Na2Sr4Be5Si5 [R3m] was studied in r2SCAN+rVV10, with faces that a learned potential relaxed and DFT didn't, where its E_f (5 nm NP, from slabs relaxed by MLIP, not DFT) equals -0.129 eV atom⁻¹. SrCaY2Co2Ru2Si4 [P4mm] was studied in r2SCAN, with faces that a learned potential relaxed and DFT didn't, where its E_f (5 nm NP, from slabs relaxed by MLIP, not DFT) equals -0.488 eV atom⁻¹. Y2Mg2Ru [I4/mmm] was studied in r2SCAN, with faces that a learned potential relaxed and DFT didn't, where its E_f (5 nm NP, from slabs relaxed by MLIP, not DFT) equals -0.030 eV atom⁻¹. Sr5BiP2F [I4/mcm] (face: (0 0 1)) was studied in r2SCAN, with faces that a learned potential relaxed and DFT didn't, where its E_f (5 nm NP, from slabs relaxed by MLIP, not DFT) equals -1.635 eV atom⁻¹. Within r2SCAN, with faces that a learned potential relaxed and DFT didn't, K2Si4O9 [R3m] is found to have an E_f (5 nm NP, from slabs relaxed by MLIP, not DFT) of -2.740 eV atom⁻¹. Within r2SCAN, with faces that a learned potential relaxed and DFT didn't, Sc3BiN [Cmcm] is found to have an E_f (5 nm NP, from slabs relaxed by MLIP, not DFT) of -1.039 eV atom⁻¹. Cu4Al4PSe6Br [F-43m] was studied in PBEsol, with faces that a learned potential relaxed and DFT didn't, where its E_f (5 nm NP, from slabs relaxed by MLIP, not DFT) equals -0.433 eV atom⁻¹. Na2SrGeSb2(PO4)6 [C2/c] was studied in PBEsol, with faces that a learned potential relaxed and DFT didn't, where its E_f (5 nm NP, from slabs relaxed by MLIP, not DFT) equals -2.051 eV atom⁻¹. Within r2SCAN+rVV10, with faces that a learned potential relaxed and DFT didn't, CsSc2As2 [I4/mmm] (face: (0 0 1)) is found to have an E_f (5 nm NP, from slabs relaxed by MLIP, not DFT) of -0.967 eV atom⁻¹. Fe2Te [P63/mcm] was studied in r2SCAN, with faces that a learned potential relaxed and DFT didn't, where its E_f (5 nm NP, from slabs relaxed by MLIP, not DFT) equals 0.092 eV atom⁻¹. TlBiMoO5 [C2/m] was studied in r2SCAN, with faces that a learned potential relaxed and DFT didn't, where its E_f (5 nm NP, from slabs relaxed by MLIP, not DFT) equals -1.622 eV atom⁻¹. Within r2SCAN+rVV10, with faces that a learned potential relaxed and DFT didn't, Nb5Tl2Te2 [I4/mmm] is found to have an E_f (5 nm NP, from slabs relaxed by MLIP, not DFT) of -0.021 eV atom⁻¹. Rb2MgSnSe2S2 [P-421m] was studied in r2SCAN+rVV10, with faces that a learned potential relaxed and DFT didn't, where its E_f (5 nm NP, from slabs relaxed by MLIP, not DFT) equals -1.126 eV atom⁻¹. Within r2SCAN, with faces that a learned potential relaxed and DFT didn't, Pb3O4 [P42/mbc] (face: (0 0 1)) is found to have an E_f (5 nm NP, from slabs relaxed by MLIP, not DFT) of -1.082 eV atom⁻¹. CsCu2NbSe2S2 [P-4] was studied in r2SCAN+rVV10, with faces that a learned potential relaxed and DFT didn't, where its E_f (5 nm NP, from slabs relaxed by MLIP, not DFT) equals -0.838 eV atom⁻¹. Y3O4F [R-3m] was studied in r2SCAN, with faces that a learned potential relaxed and DFT didn't, where its E_f (5 nm NP, from slabs relaxed by MLIP, not DFT) equals -3.852 eV atom⁻¹.